* c-boron nitride, complex formed by substitutional carbon on the boron site and substitutional oxygen on the nitrogen site, charge -1, spin 1/2, about Cs symmetry, nucleus: B with 1 O at 1.52 Å, 2 N at 1.57 Å and 1 C at 1.58 Å, 1.58 Å from the atom with the most spin: PBEsol on HSE06 geometries isotropic ¹¹B hyperfine coupling constant -9.85 MHz, A_dip(¹¹B) (A∥ = A_iso + 2A_dip) -1.51 MHz, ¹¹B nuclear quadrupole coupling eQV_zz/h -1.61 MHz, net unpaired spin inside the atomic Voronoi polyhedron 0.000 electrons